compound  system  method  remark  adiabatic electron affinity Eea [eV]  anion VDE [eV]
gaseous BrCN  name: cyanogen bromide  PBE0-D3(BJ)//ωB97X-D3(BJ)  not checked against measurements  1.34  3.85